DFT results

1. Cr3NiSb4 (P-3m1), point defect As_Sb (next to 6 Cr), 25% As doping: GGA-PBEsol DOS within ~0.4 eV of EF 0.706 states/eV per atom, spin polarization ratio near the Fermi energy 2.63 %, net spin magnetization integrated over the cell 7.79 μ_B, maximum local spin moment 2.620 μ_B
2. Mo2V2S5Se3 (P3m1), point defect As_Se (site 2 of 3), 11.1% As doping: PBE+D3(BJ) DOS within ~0.4 eV of EF 0.392 states/eV per atom, spin polarization ratio near the Fermi energy -18.87 %, net spin magnetization integrated over the cell 4.978 μ_B, maximum local spin moment 0.766 μ_B
3. Mg6HgSn (P4/mmm), point defect As_Sn, 1 of 4 replaced: GGA-PBE cell length a 4.394 Å, c 9.047 Å, average nearest-neighbor distance at the 12-coordinate dopant site 3.131 Å, per-atom volume change ΔV/V0 -1.462 %
4. ScAl2InO6 (R3), point defect V_Al⁰ (site 2 of 2), 40-atom simulation cell, with respect to the elemental phases: r²SCAN defect formation enthalpy ΔHf 13.0 eV